DFT results

| compound | system | functional | remark | result |
|---|---|---|---|---|
| a-Si3N4 with 4.3 NH2 sites/nm² and 4.3 NH sites/nm² | band of the rock of NH2 bonded to Si (mixed with the motion of the slab's own bonds; the higher in wavenumber of 2 such; one mode per cell) at the reacting site before the step N-H* + HfCl4 → N-HfCl3* + HCl, 1.2 nm² surface cell | r²SCAN+rVV10 | not checked against measurements; one small patch, and a learned potential made the glass | infrared intensity (per cell, field normal to the surface) 16 km/mol |
| amorphous In-Zn mixed oxide with a molar In-to-Zn ratio of 2:1 | O atom (bonded to 2 In and 2 Zn; 3.89 Å from the defect) at an O vacancy (charge +2; the missing O was bonded to 4 In; nearest metals In at 2.4 Å, In at 2.4 Å, In at 2.7 Å, In at 2.9 Å and Zn at 3.6 Å) | LAK on r²SCAN geometries | such values missed their lab check; a learned potential made the glass | quadrupole coupling C_Q of ¹⁷O -2.21 MHz |